DFT results

Rb₂LaBiS₄ (space group No. 10), Ca_La, 1 out of 4 | HSE06 | calculated maximum gap around the Fermi energy 2.492 eV | calculated ε(lowest unoccupied) − ε(highest occupied) 0.000 eV
BaGe2P2 (space group P42mc), Rb substituting for Ba (14-fold site), 1 in 8 | SOGGA | calculated maximum gap around the Fermi energy 0.500 eV | calculated ε(lowest unoccupied) − ε(highest occupied) 0.000 eV
Th₂NBiO (space group No. 119), P_N, 1 out of 5 | HSE06 | calculated maximum gap around the Fermi energy 0.803 eV | calculated ε(lowest unoccupied) − ε(highest occupied) 0.803 eV
H-type La2Si2O7 (space group P-1), neutral Si vacancy (site 1 of 4), 44-atom cell | DD-r²SCANH | calculated maximum gap around the Fermi energy 3.468 eV | calculated ε(lowest unoccupied) − ε(highest occupied) 3.267 eV | net spin magnetisation per cell 2 μ_B | largest single-site spin moment (m_max) 0.721 μ_B
BaCoP₂O₇ (space group No. 2), Si_P (site 1 of 2), 1 out of 12 | PBEsol (remark: doubtful) | calculated maximum gap around the Fermi energy 0.373 eV
Rb₂Cu₂HfTe₄ (space group No. 21), Sb_Te, 1 out of 16 | HSE06 | calculated maximum gap around the Fermi energy 1.074 eV | calculated ε(lowest unoccupied) − ε(highest occupied) 0.732 eV | net spin magnetisation per cell 1 μ_B | largest single-site spin moment (m_max) 0.262 μ_B
Cs2NaVF6 (space group R-3m) | r²SCAN (remark: doubtful: the run may have ended in a false, metastable or unconverged electronic or spin state) | calculated maximum gap around the Fermi energy 4.049 eV | calculated ε(lowest unoccupied) − ε(highest occupied) 0.000 eV
BaIn₂Te₄ (space group No. 125), V_Te[0], periodic cell with 28 atoms | r²SCAN | calculated maximum gap around the Fermi energy 1.025 eV | calculated ε(lowest unoccupied) − ε(highest occupied) 1.025 eV